{"formula": "hexagonal cadmium selenide", "case": "As_{Cd}, μ_i = μ_i(pure element) for every species", "xc": "rev-vdW-DF2 with HSE06 band edges", "remark": "not checked against measurements", "formation energy with Fermi level in mid gap [eV]": 1.64, "most stable charge with Fermi level in mid gap [e]": 1}
{"formula": "Ge (germanium)", "case": "Co_{i}, μ_i = μ_i(pure element) for every species", "xc": "rev-vdW-DF2 with HSE06 band edges", "remark": "an unsure finite-size correction; a lower state may be missing; not checked against measurements", "formation energy with Fermi level in mid gap [eV]": 2.29, "most stable charge with Fermi level in mid gap [e]": 0.00}
{"formula": "monoclinic hafnium oxide", "sg": "#14", "case": "Cr_{Hf}, μ_i = μ_i(pure element) for every species", "xc": "HSE06", "remark": "a hybrid suits this metal reservoir poorly; not checked against measurements", "formation energy with Fermi level in mid gap [eV]": 5.03, "most stable charge with Fermi level in mid gap [e]": -1, "formation energy with Fermi level at valence band top (charge +2) [eV]": 5.46, "formation energy with Fermi level at valence band top (charge +1) [eV]": 5.69, "formation energy with Fermi level at valence band top (charge 0) [eV]": 6.41, "formation energy with Fermi level at valence band top (charge -1) [eV]": 7.87}
{"formula": "ZnSe (zinc selenide)", "case": "Ag_{Zn}, μ_i = μ_i(pure element) for every species", "xc": "HSE06", "remark": "not checked against measurements", "formation energy with Fermi level in mid gap [eV]": 1.81, "most stable charge with Fermi level in mid gap [e]": -1, "formation energy with Fermi level at valence band top (charge 0) [eV]": 2.54, "formation energy with Fermi level at valence band top (charge -1) [eV]": 3.02}
{"formula": "monoclinic zirconia", "case": "Ge_{Zr}, μ_i = μ_i(pure element) for every species", "xc": "rev-vdW-DF2 with HSE06 band edges", "remark": "not checked against measurements", "formation energy with Fermi level in mid gap [eV]": 6.75, "most stable charge with Fermi level in mid gap [e]": 0.00}
{"formula": "zircon-type hafnium silicate", "case": "H_{O}, μ_i = μ_i(pure element) for every species", "xc": "rev-vdW-DF2 with HSE06 band edges", "remark": "not checked against measurements", "formation energy with Fermi level in mid gap [eV]": 4.95, "most stable charge with Fermi level in mid gap [e]": 1}
{"formula": "beta-gallium oxide", "case": "Pt_{i}, μ_i = μ_i(pure element) for every species", "xc": "rev-vdW-DF2 with HSE06 band edges", "remark": "a lower state may be missing; not checked against measurements", "formation energy with Fermi level in mid gap [eV]": 4.25, "most stable charge with Fermi level in mid gap [e]": 2}
{"formula": "zinc-blende GaSb", "sg": "F-43m", "case": "interstitial C, with the pure elements as reservoirs", "xc": "HSE06", "remark": "an unsure finite-size correction; a lower state may be missing; not checked against measurements", "formation energy with Fermi level in mid gap [eV]": 4.77, "most stable charge with Fermi level in mid gap [e]": 0.00, "formation energy with Fermi level at valence band top (charge +1) [eV]": 4.63, "formation energy with Fermi level at valence band top (charge 0) [eV]": 4.77}
{"formula": "diamond (carbon)", "case": "N_{C}, μ_i = μ_i(pure element) for every species", "xc": "HSE06", "remark": "not checked against measurements", "formation energy with Fermi level in mid gap [eV]": 3.20, "most stable charge with Fermi level in mid gap [e]": 1, "formation energy with Fermi level at valence band top (charge +1) [eV]": 0.55, "formation energy with Fermi level at valence band top (charge 0) [eV]": 4.00, "formation energy with Fermi level at valence band top (charge -1) [eV]": 8.54}
{"formula": "alpha-TeO2", "sg": "P41212", "case": "interstitial Li, with the pure elements as reservoirs", "xc": "HSE06", "remark": "a lower state may be missing; not checked against measurements", "formation energy with Fermi level in mid gap [eV]": -1.93, "most stable charge with Fermi level in mid gap [e]": 1, "formation energy with Fermi level at valence band top (charge +1) [eV]": -4.03}
{"formula": "MgO (magnesium oxide)", "case": "Mn_{i}, μ_i = μ_i(pure element) for every species", "xc": "r²SCAN with HSE06 band edges", "remark": "a lower state may be missing; not checked against measurements", "formation energy with Fermi level in mid gap [eV]": 8.15, "most stable charge with Fermi level in mid gap [e]": 1}
{"formula": "InAl7N8", "sg": "Cm", "case": "Ta on In's site, an ordered alloy, with the pure elements as reservoirs", "xc": "r²SCAN with HSE06 band edges", "remark": "not checked against measurements", "formation energy with Fermi level in mid gap [eV]": -2.07, "most stable charge with Fermi level in mid gap [e]": 2}
{"formula": "rutile GeO2", "sg": "P42/mnm", "case": "Br on O's site, with the pure elements as reservoirs", "xc": "rev-vdW-DF2 with HSE06 band edges", "remark": "not converged with the cell's size; not checked against measurements", "formation energy with Fermi level in mid gap [eV]": 6.71, "most stable charge with Fermi level in mid gap [e]": 1}
{"formula": "tetragonal barium titanate", "sg": "#99", "case": "Mo_{Ti}, μ_i = μ_i(pure element) for every species", "xc": "r²SCAN with HSE06 band edges", "remark": "the perfect host is probably unstable at 0 K; not checked against measurements", "formation energy with Fermi level in mid gap [eV]": 2.01, "most stable charge with Fermi level in mid gap [e]": 2}
{"formula": "cubic La2O3", "sg": "Ia-3", "case": "interstitial H, with the pure elements as reservoirs", "xc": "r²SCAN with HSE06 band edges", "remark": "a lower state may be missing; not checked against measurements", "formation energy with Fermi level in mid gap [eV]": -0.19, "most stable charge with Fermi level in mid gap [e]": 1}
{"formula": "4H-SiC", "sg": "P63mc", "case": "Zr on C's site, on the 2a site with 4 Si neighbours at a mean 1.89 Å, with the pure elements as reservoirs", "xc": "r²SCAN with HSE06 band edges", "remark": "not converged with the cell's size; not checked against measurements", "formation energy with Fermi level in mid gap [eV]": 8.54, "most stable charge with Fermi level in mid gap [e]": 2}